DFT results

LDA (VWN) gives Fe2P-type CoNiP (remark: doubtful: it includes the strain energy of another functional's geometry) an energy of mixing from Ni2P and Co2P in the P-62m structure of -12.58 meV/atom.